Q: What does DFT (PBEsol) give for Rb5HBr3F (Cm, No. 8)?
A: The polycrystalline transverse sound velocity is 1.405 km/s and the Debye temperature ΘD from the average sound velocity is 144.1 K.